First-principles data

When CN/NiAl(110), Al/Ni-terminated surface (supercell area of 0.94 nm²) is calculated with rev-vdW-DF2 (remark: not checked against measurements; at best metastable in rev-vdW-DF2; lies above a mixture of thinner and denser layers in rev-vdW-DF2; may be far too high, as forms that rebuild the surface were set aside), the mean formation energy per adsorbate at 11.7 per nm², referenced to CH4(g), NH3(g) and H2(g) is 3.15 eV. We ran rev-vdW-DF2 on an adsorption layer of CH3C on the (10-11) facet of epsilon-phase TaN with nitrogen termination (supercell area of 1.12 nm²) (remark: not checked against measurements; the surface itself rearranges; at best metastable in rev-vdW-DF2; a forced packing, past saturation) and found that its mean energy of formation per adsorbate from CH4(g) and H2(g) at 12.5 per nm² is 2.85 eV. We ran rev-vdW-DF2 on an adlayer of atomic Cl on Si/Ti-terminated C54-TiSi2(131) (axes a < b < c) (1.11 nm² cell) (remark: not checked against measurements; the surface itself rearranges; at best metastable in rev-vdW-DF2; a forced packing, past saturation) and found that its mean energy of formation per adsorbate from Cl2(g) at 11.8 per nm² is -1.64 eV. We ran RPBE//rev-vdW-DF2 on atomic oxygen adsorbed as a layer on Si-terminated Mo5Si3(110) (supercell area of 1.01 nm²) (remark: not checked against measurements; lies above a mixture of thinner and denser layers in rev-vdW-DF2) and found that its mean energy of formation per adsorbate from O2(g) at 11.9 per nm² is -2.93 eV. When an adlayer of atomic I on Si-terminated HfSi(210) (axes b < c < a) (1.07 nm² cell) is calculated with rev-vdW-DF2 (remark: not checked against measurements), the mean energy of formation per adsorbate from I2(g) at 6.5 per nm² is -1.65 eV and the mean energy of formation per adsorbate from I2(g) at 7.5 per nm² is -1.42 eV. When an adlayer of (CH3)3CN on Si-terminated tetragonal MoSi2(112) (1.24 nm² cell) is calculated with rev-vdW-DF2 (remark: not checked against measurements), the mean formation energy per adsorbate at 0.8 per nm², referenced to CH4(g), NH3(g) and H2(g) is 1.70 eV, the mean formation energy per adsorbate at 1.6 per nm², referenced to CH4(g), NH3(g) and H2(g) is 1.74 eV, the mean formation energy per adsorbate at 2.4 per nm², referenced to CH4(g), NH3(g) and H2(g) is 1.90 eV, the mean formation energy per adsorbate at 3.2 per nm², referenced to CH4(g), NH3(g) and H2(g) is 2.12 eV and the mean formation energy per adsorbate at 4.0 per nm², referenced to CH4(g), NH3(g) and H2(g) is 2.50 eV. We ran r2SCAN+rVV10//rev-vdW-DF2 on an adlayer of atomic H on Si-terminated IrSi(011) (axes b < a < c) (supercell area of 1.57 nm²) (remark: not checked against measurements; at best metastable in rev-vdW-DF2) and found that its mean energy of formation per adsorbate from H2(g) at 20.3 per nm² is -0.30 eV, its mean energy of formation per adsorbate from H2(g) at 22.9 per nm² is -0.19 eV and its mean energy of formation per adsorbate from H2(g) at 23.5 per nm² is -0.14 eV. When Ru(10-15) with an adlayer of H atoms (supercell area of 1.35 nm²) is calculated with rev-vdW-DF2, the mean energy of formation per adsorbate from H2(g) at 0.7 per nm² is -0.63 eV, the mean energy of formation per adsorbate from H2(g) at 3.0 per nm² is -0.64 eV, the mean energy of formation per adsorbate from H2(g) at 5.9 per nm² is -0.62 eV, the mean energy of formation per adsorbate from H2(g) at 8.9 per nm² is -0.58 eV, the mean energy of formation per adsorbate from H2(g) at 11.8 per nm² is -0.55 eV and the mean energy of formation per adsorbate from H2(g) at 14.8 per nm² is -0.52 eV. We ran rev-vdW-DF2 on an adlayer of Cp on Al-terminated γ-TiAl(110) (supercell area of 1.37 nm²) (remark: not checked against measurements) and found that its mean energy of formation per adsorbate from CH4(g) and H2(g) at 0.7 per nm² is 5.32 eV, its mean energy of formation per adsorbate from CH4(g) and H2(g) at 1.5 per nm² is 5.31 eV, its mean energy of formation per adsorbate from CH4(g) and H2(g) at 2.2 per nm² is 5.38 eV, its mean energy of formation per adsorbate from CH4(g) and H2(g) at 2.9 per nm² is 5.42 eV and its mean energy of formation per adsorbate from CH4(g) and H2(g) at 3.7 per nm² is 5.58 eV. When NH* on Rh(111) (supercell area of 1.01 nm²) is calculated with optB88-vdW//rev-vdW-DF2, the mean energy of formation per adsorbate from NH3(g) and H2(g) at 1.0 per nm² is -0.24 eV, the mean energy of formation per adsorbate from NH3(g) and H2(g) at 4.0 per nm² is -0.13 eV, the mean energy of formation per adsorbate from NH3(g) and H2(g) at 6.0 per nm² is -0.04 eV, the mean energy of formation per adsorbate from NH3(g) and H2(g) at 7.9 per nm² is 0.09 eV, the mean energy of formation per adsorbate from NH3(g) and H2(g) at 9.9 per nm² is 0.29 eV and the mean energy of formation per adsorbate from NH3(g) and H2(g) at 13.9 per nm² is 0.72 eV. When an adlayer of atomic P on Mo(110) (1.12 nm² cell) is calculated with rev-vdW-DF2, the mean energy of formation per adsorbate from PH3(g) and H2(g) at 0.9 per nm² is -2.44 eV, the mean energy of formation per adsorbate from PH3(g) and H2(g) at 2.7 per nm² is -2.50 eV, the mean energy of formation per adsorbate from PH3(g) and H2(g) at 5.3 per nm² is -2.22 eV, the mean energy of formation per adsorbate from PH3(g) and H2(g) at 8.0 per nm² is -1.98 eV, the mean energy of formation per adsorbate from PH3(g) and H2(g) at 10.7 per nm² is -1.71 eV and the mean energy of formation per adsorbate from PH3(g) and H2(g) at 12.5 per nm² is -1.54 eV. When an adlayer of atomic Co on Si-terminated CoSi2(111) (1.12 nm² cell) is calculated with RPBE//rev-vdW-DF2 (remark: not checked against measurements; the surface itself rearranges; at best metastable in rev-vdW-DF2; lies above a mixture of thinner and denser layers in rev-vdW-DF2), the integral formation energy per adsorbate at 21.5 nm⁻², Co(s) reference is 0.26 eV. We ran optB88-vdW//rev-vdW-DF2 on the CH3O adsorbate layer on the Si termination of ZrSi2(021) (axis convention c < a < b) (supercell area of 0.92 nm²) (remark: not checked against measurements; the surface itself rearranges; lies above a mixture of thinner and denser layers in rev-vdW-DF2) and found that its mean formation energy per adsorbate at 4.4 per nm², referenced to CH4(g), H2O(g) and H2(g) is -0.34 eV. When an adlayer of atomic Al on W(110) (1.14 nm² cell) is calculated with r2SCAN+rVV10//rev-vdW-DF2 (remark: not checked against measurements; lies above a mixture of thinner and denser layers in rev-vdW-DF2), the integral formation energy per adsorbate at 3.5 nm⁻², Al(s) reference is -0.95 eV, the integral formation energy per adsorbate at 5.3 nm⁻², Al(s) reference is -0.98 eV and the integral formation energy per adsorbate at 7.0 nm⁻², Al(s) reference is -1.00 eV. We ran rev-vdW-DF2 on an adlayer of EtCp on Co/Si-terminated CoSi(100) (1.56 nm² cell) (remark: not checked against measurements; at best metastable in rev-vdW-DF2) and found that its mean energy of formation per adsorbate from CH4(g) and H2(g) at 5.1 per nm² is 7.03 eV. When an adlayer of acac on Al/Sc-terminated Al3Sc(111) (1.16 nm² cell, acac: acetylacetonate) is calculated with optB88-vdW//rev-vdW-DF2 (remark: not checked against measurements), the mean formation energy per adsorbate at 0.9 per nm², referenced to CH4(g), H2O(g) and H2(g) is 2.66 eV, the mean formation energy per adsorbate at 1.7 per nm², referenced to CH4(g), H2O(g) and H2(g) is 2.61 eV and the mean formation energy per adsorbate at 2.6 per nm², referenced to CH4(g), H2O(g) and H2(g) is 2.69 eV. We ran RPBE//rev-vdW-DF2 on an adlayer of acac on Al/Rh-terminated RhAl(110) (1.77 nm² cell, acac: acetylacetonate) (remark: not checked against measurements) and found that its mean formation energy per adsorbate at 0.6 per nm², referenced to CH4(g), H2O(g) and H2(g) is 6.42 eV, its mean formation energy per adsorbate at 1.1 per nm², referenced to CH4(g), H2O(g) and H2(g) is 6.28 eV, its mean formation energy per adsorbate at 1.7 per nm², referenced to CH4(g), H2O(g) and H2(g) is 6.16 eV, its mean formation energy per adsorbate at 2.3 per nm², referenced to CH4(g), H2O(g) and H2(g) is 6.35 eV, its mean formation energy per adsorbate at 2.8 per nm², referenced to CH4(g), H2O(g) and H2(g) is 6.44 eV and its mean formation energy per adsorbate at 3.4 per nm², referenced to CH4(g), H2O(g) and H2(g) is 6.70 eV. When an adlayer of Me-amd on Sc/Si-terminated ScSi(010) (axes c < a < b) (1.6 nm² cell, Me-amd: N,N'-dimethylacetamidinate) is calculated with rev-vdW-DF2 (remark: not checked against measurements; a forced packing, past saturation; the program warned about an electronic state; may be far too high, as forms that rebuild the surface were set aside), the mean formation energy per adsorbate at 5.0 per nm², referenced to CH4(g), NH3(g) and H2(g) is 3.60 eV. We ran rev-vdW-DF2 on atomic oxygen adsorbed as a layer on Si-terminated TaSi2(10-12) (supercell area of 1.53 nm²) (remark: not checked against measurements; the surface itself rearranges; may be far too high, as forms that rebuild the surface were set aside) and found that its mean energy of formation per adsorbate from O2(g) at 19.6 per nm² is -3.68 eV. When the (100) facet of HfN, Hf/N-terminated, with adsorbed Hf atoms (supercell area of 1.03 nm²) is calculated with RPBE//rev-vdW-DF2 (remark: not checked against measurements; the program warned about an electronic state), the integral formation energy per adsorbate at 1.0 nm⁻², Hf(s) reference is 2.42 eV, the integral formation energy per adsorbate at 9.7 nm⁻², Hf(s) reference is 0.14 eV and the integral formation energy per adsorbate at 12.7 nm⁻², Hf(s) reference is 0.37 eV. When atomic oxygen adsorbed as a layer on Al-terminated Al3Ta(110) (supercell area of 1.4 nm²) is calculated with RPBE//rev-vdW-DF2 (remark: not checked against measurements; the surface itself rearranges; at best metastable in rev-vdW-DF2; lies above a mixture of thinner and denser layers in rev-vdW-DF2; may be far too high, as forms that rebuild the surface were set aside), the mean energy of formation per adsorbate from O2(g) at 18.6 per nm² is -3.59 eV and the mean energy of formation per adsorbate from O2(g) at 19.4 per nm² is -3.59 eV. We ran rev-vdW-DF2 on N adlayer on the mixed Ni/Si-terminated NiSi(111) surface (supercell area of 1.16 nm²) (remark: not checked against measurements; the surface itself rearranges; lies above a mixture of thinner and denser layers in rev-vdW-DF2) and found that its mean energy of formation per adsorbate from N2(g) at 8.6 per nm² is -0.62 eV and its mean energy of formation per adsorbate from N2(g) at 12.1 per nm² is -0.53 eV. When a C5H5 adsorbate layer on the iridium (211) surface (supercell area of 1.82 nm²) is calculated with optB88-vdW//rev-vdW-DF2 (remark: not checked against measurements; a forced packing, past saturation), the mean energy of formation per adsorbate from CH4(g) and H2(g) at 4.4 per nm² is 4.73 eV and the mean energy of formation per adsorbate from CH4(g) and H2(g) at 4.9 per nm² is 5.10 eV. We ran optB88-vdW//rev-vdW-DF2 on layer of F adatoms on the Si-terminated (112) surface of tetragonal WSi2 (supercell area of 1.24 nm²) (remark: not checked against measurements; the surface itself rearranges) and found that its mean energy of formation per adsorbate from F2(g) at 7.2 per nm² is -4.20 eV, its mean energy of formation per adsorbate from F2(g) at 9.6 per nm² is -4.08 eV, its mean energy of formation per adsorbate from F2(g) at 12.1 per nm² is -3.99 eV, its mean energy of formation per adsorbate from F2(g) at 14.5 per nm² is -3.93 eV and its mean energy of formation per adsorbate from F2(g) at 16.9 per nm² is -3.90 eV. When an adlayer of atomic Pt on Si-terminated PtSi(011) (axes b < a < c) (1.58 nm² cell) is calculated with r2SCAN+rVV10//rev-vdW-DF2 (remark: not checked against measurements; the surface itself rearranges; at best metastable in rev-vdW-DF2; may be far too high, as forms that rebuild the surface were set aside), the integral formation energy per adsorbate at 12.7 nm⁻², Pt(s) reference is -0.09 eV. We ran RPBE//rev-vdW-DF2 on an adlayer of CH3C on Si-terminated NiSi2(111) (1.15 nm² cell) (remark: not checked against measurements; the surface itself rearranges) and found that its mean energy of formation per adsorbate from CH4(g) and H2(g) at 4.3 per nm² is 3.06 eV, its mean energy of formation per adsorbate from CH4(g) and H2(g) at 5.2 per nm² is 3.05 eV, its mean energy of formation per adsorbate from CH4(g) and H2(g) at 6.1 per nm² is 3.03 eV, its mean energy of formation per adsorbate from CH4(g) and H2(g) at 6.9 per nm² is 3.11 eV, its mean energy of formation per adsorbate from CH4(g) and H2(g) at 7.8 per nm² is 3.22 eV and its mean energy of formation per adsorbate from CH4(g) and H2(g) at 8.7 per nm² is 3.40 eV. When Co(0001) with an adlayer of Al atoms (supercell area of 0.85 nm²) is calculated with r2SCAN+rVV10//rev-vdW-DF2 (remark: not checked against measurements; lies above a mixture of thinner and denser layers in rev-vdW-DF2; its magnetic state may differ from rev-vdW-DF2's), the integral formation energy per adsorbate at 7.1 nm⁻², Al(s) reference is -0.57 eV and the integral formation energy per adsorbate at 16.5 nm⁻², Al(s) reference is -0.48 eV. When an adlayer of CuCp on Cu(111) (supercell area of 1.41 nm²) is calculated with rev-vdW-DF2 (remark: not checked against measurements), the mean energy of formation per adsorbate from Cu(s), CH4(g) and H2(g) at 0.7 per nm² is 5.84 eV, the mean energy of formation per adsorbate from Cu(s), CH4(g) and H2(g) at 1.4 per nm² is 5.75 eV, the mean energy of formation per adsorbate from Cu(s), CH4(g) and H2(g) at 2.1 per nm² is 5.73 eV, the mean energy of formation per adsorbate from Cu(s), CH4(g) and H2(g) at 2.8 per nm² is 5.73 eV, the mean energy of formation per adsorbate from Cu(s), CH4(g) and H2(g) at 3.5 per nm² is 5.85 eV and the mean energy of formation per adsorbate from Cu(s), CH4(g) and H2(g) at 5.0 per nm² is 6.07 eV. When P adatoms on the Ni-terminated (100) surface of δ-Ni2Si (axes b < a < c) (supercell area of 1.05 nm²) is calculated with RPBE//rev-vdW-DF2 (remark: not checked against measurements), the mean energy of formation per adsorbate from PH3(g) and H2(g) at 15.3 per nm² is -0.16 eV. We ran RPBE//rev-vdW-DF2 on an adlayer of NH on the Si termination of NbSi2(10-12) (supercell area of 1.53 nm²) (remark: not checked against measurements) and found that its mean energy of formation per adsorbate from NH3(g) and H2(g) at 0.7 per nm² is -0.51 eV. We ran optB88-vdW//rev-vdW-DF2 on an adlayer of CoCp on Al/Co-terminated CoAl(110) (supercell area of 1.6 nm²) (remark: not checked against measurements; a forced packing, past saturation; the program warned about an electronic state) and found that its mean energy of formation per adsorbate from Co(s), CH4(g) and H2(g) at 5.0 per nm² is 5.91 eV. When an adlayer of NH2 on N/Ti-terminated TiN(100) (1.07 nm² cell) is calculated with RPBE//rev-vdW-DF2 (remark: not checked against measurements), the mean energy of formation per adsorbate from NH3(g) and H2(g) at 12.1 per nm² is 0.32 eV.